Calculated properties

LiNi3Zn2 in P-3m1, trigonal
functional: r2SCAN
shear modulus of elasticity: 66 GPa
Young's modulus of elasticity: 170 GPa